| formula | case | method | remark | result |
|---|---|---|---|---|
| substitutional N on the O site plus added F near the a-SiO2/a-InGaZnO4 heterointerface (interface model 2) | 1.5 Å into the amorphous InGaZnO4 from interface 1 | r2SCAN | one site in one model; the glass itself may hold the carrier; includes a wider rearrangement of the stack; an unsure charge correction; the same calculation in HSE06 missed its lab check | thermodynamic charge-state transition energy (+3/+2) measured from the valence band top of amorphous InGaZnO4 0.03 eV |
| N_O defect near the interface between amorphous Al2O3 and the amorphous InGaZnO4 beneath it | 2.5 Å into the amorphous InGaZnO4 from interface 1 | HSE06 | one site in one model; the glass itself may hold the carrier; a nearby site is lower; a lower state of another sort isn't counted; includes a wider rearrangement of the stack; this method missed its lab check | thermodynamic charge-state transition energy (+2/+1) measured from the valence band top of amorphous InGaZnO4 1.85 eV |